Computed values

Formula, Symmetry, Case, Functional, Remark, Result
(101) surface of α-cristobalite SiO2 with 4.9 Q³ silanols/nm², -, "band of the O-H stretch of weakly hydrogen-bonded OH bonded to Si (3 modes per cell) at the reacting site after the step O-SiMe3* + WF6 → O-WF5* + SiMe3F (earlier: SiMe3(NMe2) binds at O-H and loses NMe2 as HNMe2), 1.6 nm² per periodic cell", PBEsol, such values missed their lab check in r2SCAN+rVV10; the product may have lower forms, intensity-weighted mean harmonic frequency 3567 cm⁻¹
CH3CH2I* dissociation into C2H5* + I* on the Mo(110) surface at an acac coverage of 2.3 nm⁻², -, "1.75 nm² cell, acac: acetylacetonate", RPBE//rev-vdW-DF2, "the layer rearranges into a higher form than its reference, and a lower one may exist; the layer has a lower arrangement that the search missed", reverse barrier referenced to the products adsorbed separately 2.50 eV
cubic zirconium nitride (ZrN), No. 225, "boron trapped by the nitrogen vacancy, B coordinated by 6 Zr, vacancy formation energy included, referenced to α-rhombohedral B and elemental N", RPBE on rescaled r²SCAN geometries, not checked against measurements, dissolution energy neglecting zero-point vibrations 1.67 eV
amorphous In-Zn oxide (In:Zn = 1:2), -, "In atom (bonded to 5 O; 2.90 Å from the defect) at an O vacancy with one H 2.9 Å away (charge -1; as H on metal; the missing O was bonded to 1 In and 3 Zn; the metals nearest to the vacant site are Zn at 1.5 Å, Zn at 1.6 Å, Zn at 1.9 Å, In at 2.7 Å and In at 2.9 Å)", LAK on r²SCAN geometries, "such values missed their lab check, which had only other elements; a learned potential made the glass; metals trap two of the electrons, and in HSE06 such forms are almost never as stable as charge +1", ¹¹⁵In quadrupole coupling C_Q (eQV_zz/h) 177 MHz
SiO2 on 4H-SiC(1-100), -, C atom (bonded to 1 C at 1.50 Å and 3 Si at 1.92 to 1.98 Å; bonded to the added C; 1.4 Å into the 4H-SiC from the interface) at C on Si's site (charge +1; spin moment 1 μB; 2.3 Å into the 4H-SiC from the interface) in a stack, PBEsol ΔSCF on HSE06 geometries, atoms' shifts narrowly missed their lab check; one small model of the interface; the mean of any spin-split line, C 1s core-level shift relative to the same atom in the defect-free structure 1.29 eV
insertion reaction SiBr4 + GeH2 → GeH2BrSiBr3 in the gas phase, -, -, PBE0-D3(BJ)//ωB97X-D3(BJ), the same calculation in ωB97M-V missed its lab check on activation energies, activation enthalpy ΔH‡ at 298 K for the singlet pathway from isolated reactants -20.3 kJ/mol
gallium nitride (GaN), -, "Pd_Ga, charge +1, spin 1, about C3v symmetry, nucleus: Ga with 4 N at 1.93 to 1.98 Å, 3.18 Å from the atom with the most spin, mean of 3 alike", PBEsol on HSE06 geometries, the isotropic part lacks core polarization, ⁶⁹Ga isotropic hyperfine coupling -14.6 MHz; ⁶⁹Ga anisotropic hyperfine parameter b (A∥ = a + 2b) 0.49 MHz
tetragonal titanium aluminum nitride (TiAlN2), No. 141, "S diffusing interstitially, host N pushed off its site and replaced by S in the relaxed initial state", RPBE on rescaled r²SCAN geometries, "not checked against measurements; the small cell strains the interstitial, raising its energy; the small cell strains the saddle, raising its energy; a lower path may have been missed; by separate channels that join only at a higher energy", migration energy Em within the (001) plane excluding ZPE 3.19 eV; ZPE-corrected (001) in-plane migration barrier (ZPE from r2SCAN) 3.19 eV